First-principles data

GeSi₆C₇ [No. 119] was studied in GFN1-xTB (tight binding), where its hole eff. mass (directional harmonic avg.) equals 0.699 mₑ.